DFT results

Calculations on a regular Si-Si bond with added H and OH near the interface of nitrided SiO2 on Si(001) (1.2 Å into the Si from interface 1) with hybrid DFT (HSE06) (remark: one site in one model; shallow levels aren't counted; a lower structure may be missing) yield a stable charge across the gap of Si of 0.00 e.